Computed values

gaseous GeMe3(NSi2H6), name: (disilylamino)trimethylgermane
functional: G0W0@ωB97X-D3(BJ)//ωB97X-D3(BJ)
binding energy of occupied level 13 (counted from the highest, with levels of like energy grouped): 17.6 eV
binding energy of occupied level 14 (counted from the highest, with levels of like energy grouped): 18.2 eV

gaseous TeOF3, name: trifluorooxotellurium
functional: G0W0@ωB97X-D3(BJ)//ωB97X-D3(BJ)
remark: not checked against measurements
binding energy of occupied level 13 (counted from the highest, with levels of like energy grouped): 18.1 eV
binding energy of occupied level 14 (counted from the highest, with levels of like energy grouped): 22.4 eV
binding energy of occupied level 15 (counted from the highest, with levels of like energy grouped): 30.4 eV
binding energy of occupied level 16 (counted from the highest, with levels of like energy grouped): 32.3 eV
binding energy of occupied level 17 (counted from the highest, with levels of like energy grouped): 36.6 eV
binding energy of occupied level 18 (counted from the highest, with levels of like energy grouped): 38.0 eV

gaseous Co(CO)2(NO)(SMe2), name: dicarbonyl(dimethyl sulfide)(nitrosyl)cobalt
functional: G0W0@ωB97X-D3(BJ)//ωB97X-D3(BJ)
remark: not checked against measurements; spin-contaminated
binding energy of occupied level 13 (counted from the highest, with levels of like energy grouped): 13.6 eV
binding energy of occupied level 14 (counted from the highest, with levels of like energy grouped): 14.1 eV
binding energy of occupied level 15 (counted from the highest, with levels of like energy grouped): 14.4 eV
binding energy of occupied level 16 (counted from the highest, with levels of like energy grouped): 14.6 eV
binding energy of occupied level 17 (counted from the highest, with levels of like energy grouped): 14.8 eV
binding energy of occupied level 18 (counted from the highest, with levels of like energy grouped): 14.9 eV

gaseous SiMe2(NC4H8), name: dimethyl(pyrrolidino)silicon
functional: G0W0@ωB97X-D3(BJ)//ωB97X-D3(BJ)
remark: not checked against measurements
binding energy of occupied level 13 (counted from the highest, with levels of like energy grouped): 14.8 eV
binding energy of occupied level 14 (counted from the highest, with levels of like energy grouped): 15.0 eV
binding energy of occupied level 15 (counted from the highest, with levels of like energy grouped): 16.5 eV
binding energy of occupied level 16 (counted from the highest, with levels of like energy grouped): 17.2 eV
binding energy of occupied level 17 (counted from the highest, with levels of like energy grouped): 19.2 eV
binding energy of occupied level 18 (counted from the highest, with levels of like energy grouped): 19.4 eV

gaseous TiCl2(OEt), name: dichloro(ethoxo)titanium
functional: G0W0@ωB97X-D3(BJ)//ωB97X-D3(BJ)
remark: not checked against measurements
binding energy of occupied level 13 (counted from the highest, with levels of like energy grouped): 16.7 eV
binding energy of occupied level 14 (counted from the highest, with levels of like energy grouped): 16.9 eV
binding energy of occupied level 15 (counted from the highest, with levels of like energy grouped): 21.0 eV
binding energy of occupied level 16 (counted from the highest, with levels of like energy grouped): 24.1 eV
binding energy of occupied level 17 (counted from the highest, with levels of like energy grouped): 24.6 eV
binding energy of occupied level 18 (counted from the highest, with levels of like energy grouped): 31.0 eV

gaseous ZrCpH2, name: (cyclopentadienyl)dihydridozirconium
functional: G0W0@ωB97X-D3(BJ)//ωB97X-D3(BJ)
remark: not checked against measurements
binding energy of occupied level 13 (counted from the highest, with levels of like energy grouped): 36.0 eV
binding energy of occupied level 14 (counted from the highest, with levels of like energy grouped): 36.7 eV

gaseous MoCl3Br2, name: dibromotrichloromolybdenum
functional: G0W0@ωB97X-D3(BJ)//ωB97X-D3(BJ)
remark: not checked against measurements
binding energy of occupied level 13 (counted from the highest, with levels of like energy grouped): 14.0 eV
binding energy of occupied level 14 (counted from the highest, with levels of like energy grouped): 14.0 eV
binding energy of occupied level 15 (counted from the highest, with levels of like energy grouped): 14.3 eV
binding energy of occupied level 16 (counted from the highest, with levels of like energy grouped): 14.9 eV
binding energy of occupied level 17 (counted from the highest, with levels of like energy grouped): 24.3 eV
binding energy of occupied level 18 (counted from the highest, with levels of like energy grouped): 24.6 eV

gaseous Rh(NH2)(OAc)2, name: bis(acetato)(amido)rhodium
functional: G0W0@ωB97X-D3(BJ)//ωB97X-D3(BJ)
remark: not checked against measurements
binding energy of occupied level 13 (counted from the highest, with levels of like energy grouped): 16.2 eV
binding energy of occupied level 14 (counted from the highest, with levels of like energy grouped): 16.7 eV
binding energy of occupied level 15 (counted from the highest, with levels of like energy grouped): 17.0 eV
binding energy of occupied level 16 (counted from the highest, with levels of like energy grouped): 18.3 eV
binding energy of occupied level 17 (counted from the highest, with levels of like energy grouped): 24.2 eV
binding energy of occupied level 18 (counted from the highest, with levels of like energy grouped): 26.5 eV

gaseous YCp3, name: tris(cyclopentadienyl)yttrium
functional: G0W0@ωB97X-D3(BJ)//ωB97X-D3(BJ)
remark: not checked against measurements
binding energy of occupied level 13 (counted from the highest, with levels of like energy grouped): 22.1 eV
binding energy of occupied level 14 (counted from the highest, with levels of like energy grouped): 26.4 eV
binding energy of occupied level 15 (counted from the highest, with levels of like energy grouped): 31.5 eV

gaseous FeCl3, name: iron trichloride
functional: G0W0@ωB97X-D3(BJ)//ωB97X-D3(BJ)
remark: not checked against measurements
binding energy of occupied level 13 (counted from the highest, with levels of like energy grouped): 16.9 eV
binding energy of occupied level 14 (counted from the highest, with levels of like energy grouped): 25.2 eV
binding energy of occupied level 15 (counted from the highest, with levels of like energy grouped): 25.7 eV

gaseous MoCl5(NHtBu), name: (tert-butylamido)pentachloromolybdenum
functional: G0W0@ωB97X-D3(BJ)//ωB97X-D3(BJ)
remark: not checked against measurements
binding energy of occupied level 13 (counted from the highest, with levels of like energy grouped): 14.2 eV
binding energy of occupied level 14 (counted from the highest, with levels of like energy grouped): 14.2 eV
binding energy of occupied level 15 (counted from the highest, with levels of like energy grouped): 14.4 eV
binding energy of occupied level 16 (counted from the highest, with levels of like energy grouped): 14.6 eV
binding energy of occupied level 17 (counted from the highest, with levels of like energy grouped): 15.5 eV
binding energy of occupied level 18 (counted from the highest, with levels of like energy grouped): 16.1 eV

gaseous CClBr2, name: dibromochloromethyl radical
functional: G0W0@ωB97X-D3(BJ)//ωB97X-D3(BJ)
remark: not checked against measurements
binding energy of occupied level 13 (counted from the highest, with levels of like energy grouped): 19.8 eV
binding energy of occupied level 14 (counted from the highest, with levels of like energy grouped): 25.1 eV
binding energy of occupied level 15 (counted from the highest, with levels of like energy grouped): 25.6 eV
binding energy of occupied level 16 (counted from the highest, with levels of like energy grouped): 28.2 eV